DFT results

crystal; case; theory; remark; result
polar o-phase (Pca21) ZrO₂ (011) film with 8 layers of metal ions and vacuum on both sides; c-axis polarization, 1×2 surface periodicity, positive face gaining and negative face losing 1 O²⁻ per 76 Å²; r²SCAN+rVV10; "not checked against measurements; the bare film is only metastable"; "formation energy per surface charge pair, referenced to the bare film (negative values are favorable) -1.459 eV; change in ionization potential relative to the bare film (from the bulk VBM, averaged over both surfaces) 0.21 eV"
polar o-phase (Pca21) HfO₂ (001) film with 4 layers of metal ions and vacuum on both sides; c-axis polarization, 1×2 surface periodicity, positive face gaining and negative face losing 1 O²⁻ per 52 Å²; HSE06 on r²SCAN+rVV10 geometries; "not checked against measurements; it may have no barrier to the lower form; rough, as the bare film leaves this phase; only metastable"; formation energy per surface charge pair, referenced to the bare film (negative values are favorable) 3.299 eV
polar o-phase (Pca21) Hf₀.₅Zr₀.₅O₂ (001) film with 3 layers of metal ions and vacuum on both sides; c as the polar axis, Hf layers alternating with Zr layers, 26 Å² surface cell with 2 H₂O added to each side and 1 H⁺ removed from the positive side and placed on the negative side; LDA on r²SCAN+rVV10 geometries; "not checked against measurements; the bare film is only metastable"; total adsorption energy E_ads of H₂O per cell, referenced to the clean film (negative = exothermic) -10.020 eV